r²SCAN+rVV10 predicts that Au4ThCs (space group P6/mmm) has a density ρ of 11.29 g/cm3, an energy above the convex hull of competing phases of 39 meV/atom, a cohesive energy per atom of 4.25 eV/atom and a N(EF) of 0.57 per eV per atom.
r²SCAN+rVV10 predicts that a (112) slab of Ba5Si3 (space group I4/mcm) (same facet, different termination) has a surface energy of 0.60 J m-2.
r2SCAN meta-GGA predicts that AlNaS2 (space group R-3m) has a heat of formation of -1.39 eV/atom.
the learned potential PET-MAD, at its own relaxed structure and not DFT's gives Cu11Ti3Sb2 (space group P4mm) a MLIP-relaxed volume of 13.71 Å³/atom, an E_f (MLIP energies, MLIP-relaxed geometries) of -0.066 eV/atom and an energy relative to competing phases from a machine-learning potential at its own optimized geometries of 126 meV/atom.